Simulation summary

DFT (PBEsol) run on Al5SiS4 (I4/m), at 4 GPa finished: lattice constant a = 7.993 angstrom, unit-cell edge length c = 5.030 angstrom, mass density = 3.010 g/cc, mean NN distance = 2.487 angstrom, minimum first-shell coordination distance d_min of Al = 2.483 angstrom, first-shell Al bond distance (max.) = 2.603 angstrom
DFT (PBEsol) run on C3H12InN (R3m, No. 160) (remark: doubtful) finished: reciprocal of the direction-averaged inverse hole effective mass = 2.435 mₑ
r2SCAN meta-GGA run on Ir6AgPt (P4/mmm, No. 123) finished: elastic stiffness c33 = 453.9 GPa, elastic stiffness c44 = 154.6 GPa, ν_VRH = 0.313, polycrystalline longitudinal sound velocity = 4.888 km s⁻¹, aggregate shear-wave velocity VS = 2.551 km s⁻¹, θD from elastic constants = 347.4 K
DFT (PBEsol) run on IrK4S4 (C2/m, No. 12) (remark: not the ground state) finished: calculated energy band gap = 0.0 eV